K2Hg3Ge2S8 (Aea2) / r2SCAN+rVV10 / effective hole mass parallel to b: 0.72 m₀ / hole effective mass along the c axis: 0.91 m₀ / m*_h,a: 0.99 m₀
Bi2O3 (No. 60) / r2SCAN+rVV10 / hole effective mass along the c axis: 1.4 m₀ / m*_h,a: 2.1 m₀ / effective hole mass parallel to b: 3.2 m₀